Simulation summary

HSE06+D3(BJ) run on LiYB4H16 in P-42m, neutral B vacancy, 44-atom cell, from the pure elements (remark: doubtful: it includes the strain energy of another functional's geometry) finished: E_form = 2.83 eV
r²SCAN run on CaCu6Si2 in P4/mmm, neutral Si-on-Cu antisite (6-fold site), 36-atom cell finished: mean outward relaxation of the nearest neighbours around the defect = 0.011 Å, greatest distance moved by any host atom = 0.048 Å
GGA-PBEsol run on Nb4Pd5 in I4/mmm, neutral vacant Nb site (VNb), supercell size: 27 atoms finished: average DOS within approximately ±0.4 eV of the Fermi level = 0.864 states/eV per atom
r²SCAN run on CoIrPd6Zn8 in I4/mmm finished: V/N = 13.6 Å³ per atom
r²SCAN run on VW2MoSi8 in P4/mmm, Sb incorporated on the Si sublattice (Sb_Si) (next to 5 Si, 4 V and 1 W), 1-in-32 replacement finished: ΔE_sub = 1.80 eV
MACE-MPA-0 (machine-learned potential) run on CsCuZrSe3 in Cmcm, neutral Zr-on-Cu antisite, 36-atom cell, from the pure elements finished: E_form = -0.98 eV
SCAN+rVV10 run on GaBPAs in R3m, neutral P vacancy, under -1.2% of biaxial strain in the (0001) plane (on the ordered crystal's own axes), 28-atom cell, from the pure elements finished: E_form = 1.98 eV
r²SCAN run on ordered Cr3Sn0.75Si0.25 in Fm-3 finished: average DOS within approximately ±0.4 eV of the Fermi level = 0.850 states/eV per atom, mixing enthalpy with respect to Pm-3n Cr3Si and Pm-3n Cr3Sn = 4.566 meV per atom
DFT-LDA run on Ru7Ir5 in P3m1 finished: average DOS within approximately ±0.4 eV of the Fermi level = 0.876 states/eV per atom
optPBE-vdW run on InAl7P5As3 in Cm, neutral vacant Al site (VAl) (site 7 of 7), supercell size: 32 atoms finished: net spin magnetic moment per cell = 1.002 μ_B
GGA-PBEsol run on Hf3Si2, (101) film, about 8 Å thick finished: a-axis length = 6.979 Å, lattice constant b = 7.855 Å, average nearest-neighbor distance ⟨d_NN⟩ = 2.595 Å, thickness between the outermost atoms = 7.164 Å
HSE12s run on PdNi2InSb in P3m1, (11-20) surface plane, film 6.3 angstroms in thickness finished: theoretical VBM–CBM gap = 0.00 eV
LDA (VWN) run on Mn3B2 in P4/mbm, neutral Mn vacancy (4-fold site), 40-atom cell finished: average DOS within approximately ±0.4 eV of the Fermi level = 0.987 states/eV per atom, spin polarisation near the Fermi level = 29.19 %, net spin magnetic moment per cell = 27.95 μ_B, highest spin moment of any atom = 1.326 μ_B
HSE06+D3(BJ) run on HfPt4Se10 in P-3m1 finished: average DOS within approximately ±0.4 eV of the Fermi level = 0.084 states/eV per atom
r²SCAN run on L12 TiRh3 finished: average DOS within approximately ±0.4 eV of the Fermi level = 0.831 states/eV per atom
r2SCAN+rVV10 run on In2Ga5P6As in P1, Pb substituting for In (next to 2 As and 2 P), 1 in 4 finished: ΔE_sub = 1.82 eV